Within r²SCAN, trigonal V2Tc in P-3m1 is found to have a density of 8.24 g/cc, an energy above the convex hull of competing phases of 23 meV/atom, an atomization energy per atom of 5.57 eV per atom and a total density of states (TDOS) at EF of 0.54 per eV per atom.

Within HSE06, a neutral O-site vacancy (V_O) in rhombohedral AgBe2AlO4 in R-3m is found to have a total magnetic moment change ΔM upon vacancy formation of 0.00 μB.

Within r²SCAN, the monoclinic AcRhSi3(101) surface in C2/m is found to have a vacuum work function of 3.81 eV.

Within r²SCAN, Sc6Ni13Pt3Si7 in R3m is found to have an average volume per atom of 13.3 A^3/atom.

the monoclinic PdTi4Te8(001) surface in C2/m was studied in BEEF-vdW, on RPBE's structures, where its Cl adsorption energy (BEEF-vdW) equals -0.25 eV.

trigonal Mg6O5(O2) in P-3m1 was studied in r²SCAN, where its ΔHf equals -2.68 eV per atom.

The (100) surface of PrNiGe3 in I4mm was studied in RPBE (remark: relaxed again to a volume 10% larger than its try's), where its RPBE adsorption energy of H equals 0.15 eV, its RPBE-calculated adsorption energy E_ads for CH3 equals 0.90 eV and its ΔE_H* − ΔE_CH3* from RPBE equals -0.75 eV.

tetragonal HoCo2P2 in I4/mmm was studied in r²SCAN, where its elastic shear modulus equals 113 GPa and its elastic modulus equals 275 GPa.

tetragonal ordered Mg0.9375Cd0.0625O in P4/mmm was studied in HSE06, where its ΔHf equals -2.65 eV per atom.

hexagonal CsPt4 in P6_3/mmc was studied in r²SCAN, where its magnetic moment equals 0.00 Bohr magnetons per atom.

Within r²SCAN, Mn2Co3Pt7 in P-3m1 is found to have a maximum local moment m_max of 3.97 μB, a net magnetization of 1.06 T, an abs(P(EF)) of 16 % and an energy gain of the FM state over the most stable alternative spin configuration of 10 meV per magnetic atom.

triclinic NbMo6S8 in P-1 was studied in r²SCAN, where its density equals 5.46 g/cc, its energy above the convex hull of competing phases equals 41 meV/atom and its total density of states (TDOS) at EF equals 0.24 per eV per atom.

Within r²SCAN, monoclinic Mg11As4Se5 in C2/m is found to have an elastic shear modulus of 24 GPa and an elastic modulus of 62 GPa.

BaPtSi3 in I4mm was studied in r²SCAN, where its density equals 7.01 g/cc, its energy above the convex hull of competing phases equals 14 meV/atom, its atomization energy per atom equals 4.99 eV per atom and its total density of states (TDOS) at EF equals 0.33 per eV per atom.

Within r²SCAN, the hexagonal Hg3Al2C(0001) surface in P6_3/mmc is found to have a specific surface energy of 0.60 J m-2.

Within r²SCAN, MgAlF5 in C2/c is found to have a ΔHf of -3.81 eV per atom.

rhombohedral Cs4Rb8Cu12SbO4(AsO4)7 in R3m was studied in HSE06, where its calculated band gap including spin-orbit coupling equals 3.22 eV.

Within r²SCAN, CsSc4Ir12Zn2Ge2 in I4/mmm is found to have a bulk modulus of 103 GPa.

TlIr2O4 in Pmmn (no spin) was studied in r²SCAN, where its ΔHf equals -0.73 eV per atom.

the hexagonal Mg3B4(0001) surface in P6_3/mmc was studied in r²SCAN, where its ΔE_H* (r2SCAN) equals -0.27 eV, its r2SCAN-calculated adsorption energy E_ads for CH3 equals 0.63 eV and its E_ads(H) − E_ads(CH3) (r²SCAN) equals -0.90 eV.

Within r2SCAN+rVV10, the monoclinic Sc4Zr9S24(001) surface in C2/m (remark: may be polar) is found to have a specific surface energy of 0.38 J m-2.

Within r²SCAN, triclinic Gd3Lu4ScH8O8 in P1 is found to have a ΔHf of -2.38 eV per atom.

Within r2SCAN+rVV10, tetragonal LaSb2Se in P4/nmm is found to have a density of 6.85 g/cc, an energy above the convex hull of competing phases of 156 meV/atom, an atomization energy per atom of 4.31 eV per atom and a total density of states (TDOS) at EF of 0.55 per eV per atom.

Within r²SCAN, tetragonal V7O8 in I-42m is found to have a bulk modulus of 166 GPa.

monoclinic KC3ON4H in C2/c was studied in HSE06, where its calculated bandgap equals 3.79 eV.

TcSbAs23Te23Se24 in P1 was studied in r2SCAN+rVV10, where its magnetic moment equals 0.00 Bohr magnetons per atom.

Within r²SCAN, Ba6IrO8 in Fm-3m is found to have a magnetic moment of 0.00 Bohr magnetons per atom.

Within r²SCAN, the rhombohedral CsAcTh2Te4(01-18) surface in R-3m is found to have a vacuum work function of 2.49 eV.

rhombohedral Ti2PS2 in R-3m was studied in r²SCAN, where its average volume per atom equals 18.3 A^3/atom.

tetragonal Cs2Ge2Se5 in I-42m was studied in r2SCAN+rVV10, where its bulk modulus equals 14 GPa.

Within r²SCAN, orthorhombic YB3O6 in Ibam is found to have a density of 3.69 g/cc, an energy above the convex hull of competing phases of 0 meV/atom and an atomization energy per atom of 6.94 eV per atom.

Mg4P6N12S in I-43m was studied in r²SCAN, where its ΔHf equals -1.02 eV per atom.